crystal & symmetry & theory & excess enthalpy over a mechanical mixture of Cmcm AcLuS$_3$ and Cmcm AcLuTe$_3$ [meV atom⁻¹] \\
\hline
Ac$_2$Lu$_2$Te$_3$S$_3$ & Cm & HSE06 & 44.29 \\